| compound | symmetry | functional | result |
|---|---|---|---|
| CrFe4Co10Ge5 | R-3m | r2SCAN | net magnetization 1.41 T; spin polarization at the Fermi level 100 % |
| AgPuO(PO4) | C2/c | r2SCAN | net magnetization 0.39 T |